Task: estimate the PBE+U result for Heusler Ag2InTm.
Answer: density of states within about 0.2 eV of the Fermi energy 2.341 states/eV per atom, average band velocity magnitude at E_F 1.510 10⁵ m/s, spin polarisation near the Fermi level -80.88 % and largest on-site spin moment 1.362 μB

Task: estimate the SCAN result for orthorhombic PdSi2V in Pmc2_1.
Answer: density of states within about 0.2 eV of the Fermi energy 0.596 states/eV per atom

Q: What does DFT (PBE) give for a sheet of HfTiMoS6 (on the lattice of HfSnMoS6)?
A: The density of states within about 0.2 eV of the Fermi energy is 0.488 states/eV per atom, the spin polarisation near the Fermi level is 99.76 % and the largest on-site spin moment is 1.497 μB.

Q: What does AM05 give for gamma-MoC in P-6m2?
A: The density of states within about 0.2 eV of the Fermi energy is 0.207 states/eV per atom and the average band velocity magnitude at E_F is 5.815 10⁵ m/s.

Q: What does GFN1-xTB (tight binding) give for monoclinic ordered Sn0.5Si1.5GeC in Cm (uniaxial strain ε = -2% along [100])?
A: The density of states within about 0.2 eV of the Fermi energy is 0.048 states/eV per atom.

Task: estimate the DFT (PBE) result for hexagonal AgC2KMo2 in P-6m2 (uniaxial strain ε = +0.75% along [0001]).
Answer: density of states within about 0.2 eV of the Fermi energy 0.648 states/eV per atom, energy difference ΔE with respect to the unstrained lattice 0.363 meV/atom and stress along the uniaxial loading direction (positive for tension) 1.220 GPa

Task: estimate the DFT (PBE) result for Sn2Co in I4/mcm.
Answer: density of states within about 0.2 eV of the Fermi energy 0.491 states/eV per atom

Q: What does DFT (PBE) give for orthorhombic Mo4TaTi in Amm2 (uniaxial strain ∥ [001]: +2.4%, transverse dimensions constant)?
A: The density of states within about 0.2 eV of the Fermi energy is 0.678 states/eV per atom, the energy difference ΔE with respect to the unstrained lattice is 9.387 meV/atom and the stress along the uniaxial loading direction (positive for tension) is 7.383 GPa.

Q: What does revPBE give for monoclinic Se in C2/m (remark: doubtful)?
A: The density of states within about 0.2 eV of the Fermi energy is 0.170 states/eV per atom.

Q: What does revPBE give for tetragonal Al2CuNi in P4/mmm (+1% (100) biaxial strain)?
A: The density of states within about 0.2 eV of the Fermi energy is 0.223 states/eV per atom and the average band velocity magnitude at E_F is 9.188 10⁵ m/s.

Task: estimate the DFT (PBEsol) result for NiFeO3 in R32.
Answer: density of states within about 0.2 eV of the Fermi energy 0.691 states/eV per atom and largest on-site spin moment 2.118 μB

Q: What does PW91 give for MgLa6Al in P4/mmm (+2% uniaxial strain along [001])?
A: The density of states within about 0.2 eV of the Fermi energy is 1.309 states/eV per atom.

Task: estimate the DFT (LDA) result for tetragonal FeMnTi2 in P4/mmm (biaxially strained by +2.25% in the (001) plane, cell otherwise fixed).
Answer: density of states within about 0.2 eV of the Fermi energy 0.693 states/eV per atom, average band velocity magnitude at E_F 3.536 10⁵ m/s, spin polarisation near the Fermi level -38.53 % and largest on-site spin moment 0.674 μB

Task: estimate the DFT (LDA) result for cubic MnTe in Fm-3m (3 GPa).
Answer: density of states within about 0.2 eV of the Fermi energy 0.888 states/eV per atom, average band velocity magnitude at E_F 5.002 10⁵ m/s, spin polarisation near the Fermi level -46.91 %, largest on-site spin moment 3.558 μB and enthalpy relative to the zinc-blende phase -277.3 meV/atom
Experiment gives MnTe (NiAs type, P63/mmc) at ambient pressure an ordered moment of 5 μB (for Mn).

Task: estimate the WC result for trigonal CdCuInO3 in P3m1 (20 GPa).
Answer: density of states within about 0.2 eV of the Fermi energy 0.288 states/eV per atom

Task: estimate the rev-vdW-DF2 result for tetragonal FeSe in P4/nmm (remark: not the ground state; doubtful).
Answer: density of states within about 0.2 eV of the Fermi energy 0.765 states/eV per atom and average band velocity magnitude at E_F 2.425 10⁵ m/s

Task: estimate the DFT (PBE) result for tetragonal CoGa5Ti in P4/mmm (6 GPa).
Answer: density of states within about 0.2 eV of the Fermi energy 0.389 states/eV per atom

Q: What does DFT (PBEsol) give for hexagonal Co5Y in P6/mmm (biaxially strained by -1.5% in the (0001) plane, cell otherwise fixed)?
A: The density of states within about 0.2 eV of the Fermi energy is 1.549 states/eV per atom, the spin polarisation near the Fermi level is -73.01 %, the largest on-site spin moment is 1.425 μB, the energy difference ΔE with respect to the unstrained lattice is 6.973 meV/atom and the direction-averaged in-plane stress σ_ip (positive for tension) is -5.949 GPa.
In experiments on unstrained Co5Y (CaCu5 type, P6/mmm), the ordered moment is 1.74 μB (for Co, neutron diffraction).

Q: What does DFT (r2SCAN) give for L12 Fe3Ni in Pm-3m?
A: The density of states within about 0.2 eV of the Fermi energy is 1.003 states/eV per atom, the average band velocity magnitude at E_F is 3.161 10⁵ m/s, the spin polarisation near the Fermi level is -75.28 % and the largest on-site spin moment is 2.880 μB.

Q: What does DFT (PBE) give for FeB-type BMn in Pnma (+4.5% (001) biaxial strain)?
A: The density of states within about 0.2 eV of the Fermi energy is 0.426 states/eV per atom, the spin polarisation near the Fermi level is 21.02 % and the largest on-site spin moment is 2.003 μB.

Task: estimate the DFT (PBE) result for cubic AlBi2O6Ru in Fm-3m (2 GPa).
Answer: density of states within about 0.2 eV of the Fermi energy 0.429 states/eV per atom and spin polarisation near the Fermi level -22.64 %

Task: estimate the vdW-DF-cx result for ZrVSi2 in Pmc21.
Answer: density of states within about 0.2 eV of the Fermi energy 0.669 states/eV per atom

Task: estimate the DFT (PBEsol) result for orthorhombic Co2InScZr in Cmmm (5 GPa).
Answer: density of states within about 0.2 eV of the Fermi energy 0.957 states/eV per atom

Task: estimate the DFT (PBEsol) result for tetragonal N2VW in P4/mmm.
Answer: density of states within about 0.2 eV of the Fermi energy 0.763 states/eV per atom, average band velocity magnitude at E_F 4.214 10⁵ m/s, spin polarisation near the Fermi level 20.39 % and largest on-site spin moment 0.784 μB

Q: What does DFT (r2SCAN) give for CoPd3Ni2Si3 in I-4m2?
A: The density of states within about 0.2 eV of the Fermi energy is 0.620 states/eV per atom.

Task: estimate the LAK result for orthorhombic AlAsGaN in Pmm2 (at the lattice parameters of GaAlNP).
Answer: density of states within about 0.2 eV of the Fermi energy 0.078 states/eV per atom

Q: What does DFT (PBEsol) give for cubic Al in I-43d?
A: The density of states within about 0.2 eV of the Fermi energy is 0.415 states/eV per atom.

Task: estimate the PBEsol+SOC result for cubic PbSi in F-43m (remark: doubtful).
Answer: density of states within about 0.2 eV of the Fermi energy 0.119 states/eV per atom

Q: What does SCAN give for trigonal ordered HgGa0.5Al0.5O2 in P-3m1 (remark: doubtful)?
A: The density of states within about 0.2 eV of the Fermi energy is 0.447 states/eV per atom.

Task: estimate the DFT (LDA) result for Sn2GeSi in Pmm2 (+2% biaxial strain in the (001) plane, other dimensions held) (remark: doubtful).
Answer: density of states within about 0.2 eV of the Fermi energy 0.076 states/eV per atom

Q: What does DFT (LDA) give for trigonal ordered Hf0.5Zr0.5Br1.5Cl1.5 in P31m (2 GPa) (remark: doubtful: the average over energy may be far from the value at the Fermi level itself, and can even change the other way)?
A: The density of states within about 0.2 eV of the Fermi energy is 0.365 states/eV per atom.

Q: What does DFT (PBEsol) give for AuCuPdSn in P3m1?
A: The density of states within about 0.2 eV of the Fermi energy is 0.436 states/eV per atom and the average band velocity magnitude at E_F is 7.152 10⁵ m/s.